Computed values

Hg2Zn3S3Te2 (space group R3m) (on the lattice of Cd2Zn3S3Te2) was studied in PBEsol, where its lowest zone-centre optic mode frequency (negative when imaginary) equals 15.07 1/cm.